DFT results

formula; space group; case; theory; remark; result
H at the Σ5 (210)[001] symmetric tilt grain boundary in fcc Rh; -; one solute atom per 0.81 nm²; RPBE; only its sign in r2SCAN was checked against measurements; Rice-Wang change in the work of separation per solute atom (negative if embrittling) (solute at its most stable site on either fracture surface) -0.37 eV
fcc Al; -; migration of the W_Al–V_Al pair, path: the lowest for long-range travel; RPBE; -; migration barrier 2.43 eV
diamond-cubic Ge; Fd3̄m; single vacancy (V_Ge), at the measured lattice, charge -3, spin 1/2, about C1 symmetry, nucleus: Ge with 4 Ge at 2.46 to 2.54 Å, 5.57 Å from the atom with the most spin; PBEsol on HSE06 geometries; "probably depends on the cell's size; sensitive to the k-mesh; rough, as it's sensitive to the k-mesh; the isotropic part lacks core polarization"; "isotropic ⁷³Ge hyperfine coupling a -18.1 MHz; axial ⁷³Ge hyperfine coupling b (A∥ = a + 2b) -2.48 MHz"
amorphous In-Ga-Zn-O (In:Ga:Zn = 5:1:6); -; "O atom (neighbours Ga at 1.84 Å (which has 4 O), In at 2.13 Å (6 O), In at 2.27 Å (6 O); 3.88 Å from the defect) at an O vacancy holding one H (charge +1; as H on metal; the missing O was bonded to 1 In, 1 Ga and 1 Zn; nearest metals Ga at 1.8 Å, Zn at 2.0 Å, In at 2.5 Å, Zn at 3.3 Å and In at 3.8 Å)"; DFT (r2SCAN); "such values missed their lab check; a learned potential made the glass"; "quadrupole coupling C_Q of ¹⁷O 4.56 MHz; field-gradient asymmetry η 0.54"
MoN adsorbed on Mo/N-terminated β-Mo2N(001); -; -; rev-vdW-DF2; this method missed its lab check; formation energy (against Mo(s), NH3(g) and H2(g)) 1.34 eV
dissociative electron ionisation of an isolated AlCl(NH₂)₂ molecule giving neutral Al(NH₂)₂, Cl⁺ and 2 outgoing electrons; -; -; CCSD(T)//ωB97X-D3(BJ); not checked against measurements; thermochemical threshold energy at 0 K 18.14 eV
gaseous tfac; -; name: the neutral radical of the trifluoroacetylacetonato ligand; ωB97M-V//ωB97X-D3(BJ); -; "O 2p share of the orbital emptied by vertical ionization 76 %; C 2p share of the orbital emptied by vertical ionization 17 %; root-mean-square radius of the orbital emptied by vertical ionization 1.4 Å"
gaseous CF3CN; -; name: trifluoroacetonitrile; r2SCAN-D4//ωB97X-D3(BJ); this method's mean absolute error is over its lab check's limit; "vertical ionization energy 13.72 eV; adiabatic electron affinity 0.26 eV"
m-phase (P21/c) Hf₀.₅Zr₀.₅O₂(001) capacitor with Ru(0001) top and bottom electrodes shorted together; -; 8 cation planes thick, ordered alloy, clamped to the polar phase's lattice, twofold axis a along the polar phase's long axis, hcp Ru strained to fit the film, abrupt single-domain model; PBEsol on r2SCAN+rVV10 geometries; "not checked against measurements; the electrode is strained by up to 5.9%"; "energy relative to the same capacitor with a polar film -36 meV per formula unit; part of the energy relative to the polar capacitor that comes from the two interfaces and the field 0.13 J/m²"
isolated neutral Li–N diatomic system; -; lowest electronic state found, positive if the N end is positive; scalar-relativistic r2SCAN; -; "dipole moment (0.6 Å apart) -2.89 D; dipole moment (0.7 Å apart) -2.94 D; dipole moment (0.8 Å apart) -2.88 D; dipole moment (0.9 Å apart) -2.85 D; dipole moment (1 Å apart) -2.92 D; dipole moment (1.1 Å apart) -3.77 D"
gas-phase dissociative electron attachment e⁻ + ZnEt(SH) → ZnEt⁻ + SH; -; -; PBE0-D3(BJ)//ωB97X-D3(BJ); not checked against measurements; thermochemical threshold energy at 0 K 2.89 eV
bare TiN(100) surface; -; "O atom (bonded to H and C; donating an H bond to N) of intact adsorbed HCOOH, coverage 0.86 per nm²"; r2SCAN on r2SCAN+rVV10 geometries; at best metastable, as a reacted form is lower; "Bader charge of O (ground state) -1.24 e; Bader charge of O (with the core hole, counting its charge) -0.76 e; adsorbate's gain of Bader electrons with the core hole (which overstates the charge transfer) 0.75"
amorphous HfO₂ on an amorphous In₂O₃ substrate; -; "In atom (bonded to 4 O at 2.07 to 2.42 Å and 1 N at 2.10 Å; bonded to the added N; 2.3 Å into the amorphous In2O3 from the interface) at an O vacancy with added NH (charge 0; 1.0 Å into the amorphous In2O3 from the interface) in a stack"; hybrid DFT (HSE06); one small model of the interface; intrinsic-atomic-orbital (IAO) charge of In (ground state) 1.18 e
amorphous In-Ga-Zn-O (In:Ga:Zn = 2:2:1); -; O atom (bonded to 2 In, 1 Ga and 1 Zn at 1.84 to 2.60 Å), defect-free, quenched sample 3; HSE06 on r2SCAN geometries; "such values missed their lab check; a learned potential made the glass"; quadrupole coupling C_Q of ¹⁷O -4.16 MHz
the gas-phase reaction [ZnCl(NEt2)]2 → 2 ZnCl(NEt2); -; -; a collision-limit estimate on ωB97M-V//PBE0-D3(BJ); "not checked against measurements; unsure, as CCSD(T) disagrees"; "log10 of an upper bound on the high-pressure rate constant in s⁻¹ (200 °C) 1.3; log10 of an upper bound on the high-pressure rate constant in s⁻¹ (300 °C) 4.5; log10 of an upper bound on the high-pressure rate constant in s⁻¹ (400 °C) 6.8"
amorphous InGaZnO₄ film surface with an areal OH density of 6.9/nm²; -; "reaction O-[C3H9Si]* + MoO2Cl2 → O-MoO2Cl* + [C3H9Si]Cl at a full inhibitor layer of (dimethylamino)trimethylsilane (bound by SiMe3(NMe2) + H* → SiC3H9* + C2H7N; 3.4 per nm²), 1.16 nm² cell"; r2SCAN+rVV10; "one patch of a glass that a learned potential made; the slab has a lower form"; "reacting Si-Cl distance at the transition state 2.30 Å; reacting Mo-O distance at the transition state 1.96 Å; reacting Si-O distance at the transition state 2.31 Å; reacting Mo-Cl distance at the transition state 2.63 Å"
H₃O⁺-assisted hydrolysis of Ga(OH)₂(H₂O)–PH₂ (a cluster mimicking GaP) at the Ga–P bond in water; -; 6 further explicit waters, etchant at 1 mol/L, hydrolysis; LC-ωPBE-D3(BJ)/SMD//B3LYP-D4; "this method missed its lab check; includes the metal's uptake of water; the metal may hold too few waters"; "Gibbs energy of the reactant complex relative to the separated reactants (25 °C) -30.6 kJ/mol; Gibbs energy of the first transition state relative to the separated reactants (2 H transfers, 25 °C) 27.4 kJ/mol; Gibbs energy of the intermediate relative to the separated reactants (with the bond whole and no new group other than water on the metal, 25 °C) -15.8 kJ/mol; Gibbs energy of the product complex relative to the separated reactants (25 °C) -29.8 kJ/mol"
hydrogenated amorphous silicon nitride (SiN:H) with 20% H (modelled as Si44N62H26); -; reaction Si-N + H2S → Si-SH + H-N of one molecule with one Si-N bond, at one 1.79 Å bond picked for a low transition state, with the attacked Si bonded to 1 H and 3 N, and the leaving N to 1 H and 2 Si at angles of 119° and 126° to the bond; r2SCAN on r2SCAN+rVV10 geometries; "not checked against measurements; the glass is a bond-switching model; includes a lasting rearrangement of the glass"; energy of the molecule beside the bond before it reacts (relative to the free gas and the empty glass) 0.41 eV
gas-phase reaction Ni(CH2CHCH2)Cp → Ni + cyclo[CH(CH2CHCH2)CHCHCHCH]; -; -; ωB97M-V//PBE0-D3(BJ); "this method missed its lab check on main-group barriers; the saddle lies below the separated products; the products need a change of spin"; activation enthalpy at 298 K (one step) 191.0 kJ/mol
dissociation of adsorbed cyclo[C(CHCH)CHCHCHCHCH] into cyclo[C(CHC)CHCHCHCHCH]* and H* on Mo(111); -; -; r2SCAN+rVV10//rev-vdW-DF2; the same calculation in rev-vdW-DF2 missed its lab check; activation barrier from the adsorbed reactant 0.50 eV
amorphous InGaO_x (In/Ga = 1/1); -; O atom (neighbours Ga at 1.90 Å (which has 5 O), Ga at 2.01 Å (5 O), Ga at 2.07 Å (5 O), In at 2.26 Å (6 O)), defect-free, quenched sample 1, 1 eV broadening, energy scale calibrated to ZnO's measured peak; r2SCAN with a full core hole; "not checked against measurements; a learned potential made the glass"; "peak cross-section of the O K-edge absorption (1st of 5 peaks) 1.16 Mb; peak cross-section of the O K-edge absorption (2nd of 5 peaks) 0.72 Mb; peak cross-section of the O K-edge absorption (3rd of 5 peaks) 0.83 Mb; peak cross-section of the O K-edge absorption (4th of 5 peaks) 0.82 Mb; peak cross-section of the O K-edge absorption (5th of 5 peaks) 0.40 Mb"
gas-phase dissociative ionization e⁻ + Hf(NMe2)2(OEt) → Hf(NMe2)(OEt)⁺ + NMe2 + 2 e⁻; -; -; ωB97M-V//ωB97X-D3(BJ); not checked against measurements; thermochemical threshold energy at 0 K 9.60 eV
zincblende ZnSe; F4̄3m; silicon in an interstitial position (Siᵢ); r2SCAN with HSE06 band edges; "a lower state may be missing; the guest may have taken a host atom's site"; highest stable charge 4 e
InCl₃ on the fluorinated (111) surface of bixbyite In₂O₃ carrying 10.1 F atoms per nm²; -; coverage 0.56 per nm², intact; HSE06-D3//r2SCAN+rVV10; "not checked against measurements; one of several forms of this termination; counts from the monomer, though the vapour can be largely dimers; a bond of the surface opens"; adsorption energy (negative if bound) -2.43 eV